Calculated properties

HSE gives BiCaO₆SrY (P1̄) a calculated direct gap Eg^dir of 4.00 eV and a calculated Eg (with SOC) of 3.85 eV.